DFT results

With r²SCAN+rVV10, we obtain for the polar Pca2₁ phase of ZrO₂ with 6.25 cat.% Sc and compensating vacancies on 1.56% of O sites (cell and ions relaxed to zero stress, single Zr₃₀Sc₂O₆₃ SQS cell, single-domain state, 1 along the long axis, 3 along P measured from the fluorite phase) an electronic (clamped-ion) part of the piezoelectric coefficient e33 of 0.62 C/m², an internal-strain contribution to the piezoelectric constant e33 of -2.05 C/m² and a C33 at fixed internal atomic coordinates of 420 GPa.